Computed values

DFT-LDA predicts that ML α-In<sub>2</sub>Se<sub>3</sub> (in a form that is polar, but stacked as AbBaC, on its own relaxed lattice) (remark: not checked against measurements) has an energy difference ΔE with respect to the polar phase of 10.61 meV per 5-atom cell.